According to r²SCAN+SOC, conduction electrons in Sr2ZnS3 in Pnma has a thermoelectric power at room temperature and a carrier density of 1e+18 cm⁻³ of -413 uV/K, a thermoelectric power at room temperature and a carrier density of 1e+19 cm⁻³ of -222 uV/K and a thermoelectric power at room temperature and a carrier density of 1e+20 cm⁻³ of -76 uV/K.
At the r²SCAN+rVV10 level, Ga2S3 in I4_1md shows a vibrational free energy F_vib at T = 50 K of 42 meV per atom, a vibrational free energy F_vib at T = 100 K of 39 meV per atom, a vibrational free energy F_vib at T = 200 K of 23 meV per atom, a vibrational free energy F_vib at T = 298 K of -3 meV per atom, a vibrational free energy F_vib at T = 600 K of -121 meV per atom and a vibrational free energy F_vib at T = 1000 K of -337 meV per atom.
At the r²SCAN+SOC level, p-type carriers in Ti2O(PO4)2 in P-1 (remark: The holes are so heavy that they may hop rather than move in bands, which the calculation assumes) shows a thermoelectric power at room temperature and a carrier density of 1e+18 cm⁻³ of 719 uV/K, a thermoelectric power at room temperature and a carrier density of 1e+19 cm⁻³ of 520 uV/K, a thermoelectric power at room temperature and a carrier density of 1e+20 cm⁻³ of 321 uV/K and a thermoelectric power at room temperature and a carrier density of 1e+21 cm⁻³ of 115 uV/K.
According to r²SCAN+rVV10, Ca2BiF in P2_1/c has a Ca-projected ⟨ωph⟩ of 170 1/cm, a Bi-projected ⟨ωph⟩ of 69 1/cm and a F-projected ⟨ωph⟩ of 277 1/cm.
According to HSE06+SOC, p-type carriers in IrGa3 in P4_2/mnm has a thermoelectric power at 600 K and a carrier density of 1e+18 cm⁻³ of 31 uV/K, a thermoelectric power at 600 K and a carrier density of 1e+19 cm⁻³ of 45 uV/K, a thermoelectric power at 600 K and a carrier density of 1e+20 cm⁻³ of 138 uV/K and a thermoelectric power at 600 K and a carrier density of 1e+21 cm⁻³ of 115 uV/K.
According to r²SCAN+rVV10, HgIn4P4S in R3m (evaluated at temperature T = 300 K) has an ω at 50% κph accumulation of 67 1/cm and an ω at 90% κph accumulation of 131 1/cm.
At the HSE06 level, p-type carriers in ZnSnP14 in Pnma shows a thermoelectric power at 900 K and a carrier density of 1e+18 cm⁻³ of 736 uV/K, a thermoelectric power at 900 K and a carrier density of 1e+19 cm⁻³ of 537 uV/K, a thermoelectric power at 900 K and a carrier density of 1e+20 cm⁻³ of 339 uV/K and a thermoelectric power at 900 K and a carrier density of 1e+21 cm⁻³ of 145 uV/K.
At the HSE06+SOC level, holes in AuTeI in P21/c shows a thermoelectric power at room temperature and a carrier density of 1e+18 cm⁻³ of 525 uV/K, a thermoelectric power at room temperature and a carrier density of 1e+19 cm⁻³ of 328 uV/K, a thermoelectric power at room temperature and a carrier density of 1e+20 cm⁻³ of 142 uV/K and a thermoelectric power at room temperature and a carrier density of 1e+21 cm⁻³ of 48 uV/K.
According to r2SCAN, Sr3AlHO4 in I4/mcm has an rms vibrational amplitude of strontium along a single axis at T = 298 K of 0.084 Å, an rms vibrational amplitude of aluminum along a single axis at T = 298 K of 0.067 Å, an rms vibrational amplitude of oxygen along a single axis at T = 298 K of 0.099 Å and an rms vibrational amplitude of hydrogen along a single axis at T = 298 K of 0.158 Å.
At the r2SCAN level, RhAsP in P21/c (at 300 K) shows an a-axis phonon thermal conductivity κph of 35 W/(m·K), a lattice thermal conductivity along the b axis of 40 W/(m·K) and a κL,c of 38 W/(m·K).
According to r2SCAN, tetragonal PbTiO3 in P4mm has a constant-volume specific heat capacity at 298 K of 0.331 J g⁻¹ K⁻¹.
At the HSE06+SOC level, conduction electrons in Ca2VN3 in C2/c shows a thermoelectric power at 900 K and a carrier density of 1e+18 cm⁻³ of -760 uV/K, a thermoelectric power at 900 K and a carrier density of 1e+19 cm⁻³ of -561 uV/K, a thermoelectric power at 900 K and a carrier density of 1e+20 cm⁻³ of -363 uV/K and a thermoelectric power at 900 K and a carrier density of 1e+21 cm⁻³ of -169 uV/K.